## Na3NiOs2O9 (P-3m1, no. 164)
HSE06 results
magnitude of the largest Ni magnetic moment within atomic spheres: 1.76 μ_B
magnitude of the largest Os magnetic moment within atomic spheres: 0.46 μ_B
magnitude of the largest O magnetic moment within atomic spheres: 0.18 μ_B